DFT results

Formula, Symmetry, Functional, Magnetization M [μB/atom]
monoclinic LiFe4N4, "P21/m, #11", DFT (r2SCAN), 0.0